Computed values

Sr2GaSbP (P2_1/m), 121Sb Mössbauer effect
functional: r2SCAN+rVV10
isomeric shift of Sb referred to InSb: 0.41 mm/s
eQV_zz(Sb): 6.90 mm/s
principal EFG component Vzz at the Sb site: -15.7 ×10²¹ V/m²
asymmetry parameter η of the Sb EFG tensor: 0.88

SrMg2Sb2 (P-3m1)
functional: r2SCAN+rVV10
B/G: 1.44
speed of sound (longitudinal): 4.42 km/s
transverse acoustic velocity: 2.66 km/s
vm: 2.94 km/s
ΘD: 282 K
minimum lattice thermal conductivity: 0.56 W/(m K)

AgAu4Bi (P6/mmm)
functional: DFT-r2SCAN
DOS(EF) (with SOC): 0.36 per eV per atom

Cu5Cr2O2(PO4)4 (C2)
functional: DFT-HSE06
max abs(m) in Cr atomic spheres: 2.39 μ_B
max abs(m) in Cu atomic spheres: 0.79 μ_B
max abs(m) in O atomic spheres: 0.14 μ_B